DFT results

At the DFT-r2SCAN level, the 99Ru Mössbauer spectrum of Ti2RuZn in #123 shows an isomer shift against Ru metal (Ru) of 0.16 mm/s, a quadrupole coupling (Ru) of 0.00 mm/s, a field gradient Vzz (Ru) of 0.013 ×10²¹ V/m² and a field gradient's asymmetry (Ru) of 0.00. At the r2SCAN+rVV10 level, the 99Ru Mössbauer spectrum of C12H20Cl2ORuS in P-1 shows an isomer shift against Ru metal (Ru) of -0.60 mm/s, a quadrupole coupling (Ru) of 0.66 mm/s, a field gradient Vzz (Ru) of 8.46 ×10²¹ V/m² and a field gradient's asymmetry (Ru) of 0.13.